DFT results

| compound | symmetry | theory | remark | energy of mixing from Sr2CaAl7 and Sr2CdAl7 in the P-4m2 structure [meV/atom] |
|---|---|---|---|---|
| Sr4CaCdAl14 | I-42m | TPSS | doubtful: it includes the strain energy of another functional's geometry | 11.24 |